{"compound": "Bi2FeAlO6 (bismuth iron aluminum oxide)", "space_group": "Fm-3m", "method": "PW91", "remark": "doubtful", "density of states within about 0.2 eV of the Fermi level [states/eV per atom]": 0.407, "largest spin moment on one atom [μB]": 0.868}
{"compound": "FeCo2NiB4", "space_group": "Pm", "system": "+1% uniaxial strain along [010]", "method": "GGA-PBEsol", "remark": "doubtful", "density of states within about 0.2 eV of the Fermi level [states/eV per atom]": 0.201}
{"compound": "intermetallic ZnZr2NiIn", "space_group": "Cmmm", "system": "on the lattice of LiZr2NiIn", "method": "SCAN", "density of states within about 0.2 eV of the Fermi level [states/eV per atom]": 0.539}
{"compound": "Sr2VSnS6 (strontium vanadium tin sulfide)", "space_group": "P-3m1", "method": "GGA-PBEsol", "density of states within about 0.2 eV of the Fermi level [states/eV per atom]": 0.349, "spin polarisation near the Fermi level [%]": 94.37, "largest spin moment on one atom [μB]": 1.064}